Simulation summary

Crystal, Symmetry, Case, Theory, Remark, Result
alpha-O4SZn, -, "As_{O} (site 2 of 3), 6.25% As substitution", DFT (r2SCAN), -, lattice parameter along the a axis 8.909 Å; unit-cell edge length b 7.182 Å; c-axis lattice parameter 4.716 Å; average distance from the dopant atom to the nearest neighboring atom 2.223 Å; per-atom volume change ΔV/V0 10.52 %
CoScSn4, "Fmmm, orthorhombic", "Fe_{Co}, 1-in-4 replacement", DFT (r2SCAN), "doubtful: the k-mesh, or the interpolation on it, may be too coarse", lattice parameter along the a axis 9.135 Å; unit-cell edge length b 9.155 Å